Calculated properties

1. nitrided GeO$_{2}$/Ge(001), Ge atom (bonded to 3 Ge at 2.53 to 2.64 Å; 0.0 Å from the defect's centre; 0.5 Å into the Ge from the interface) at a Ge dangling bond (backed by three Ge) (charge -1; 0.5 Å into the Ge from the interface) in a stack: HSE06 hybrid DFT (remark: one small model of the interface) intrinsic-atomic-orbital (IAO) charge of Ge (ground state) -0.07 e